According to r2SCAN+rVV10, the etch step *Ga + *OH + HF(g) + HF(g) → *Ga-F + HF(g) + H2O(g) (HF turning OH into H2O, with a second HF as the proton's relay) on (0001) surface of GaN with three quarters of the topmost gallium atoms capped by OH and the remainder by H<sub>2</sub>O (lateral cell area of 1.05 nm²) (remark: the polar slab has an unscreened field; the surface is metastable, as it has a lower form) has a Ga-F separation in the product between the intended bonding partners of 3.45 Å.